{"formula": "SrVO3 on AlGaN2(0001)", "xc": "r²SCAN with HSE06 band edges", "remark": "this method failed its lab check", "Φ_Bn [eV]": 0.95, "Φ_Bp [eV]": 3.24}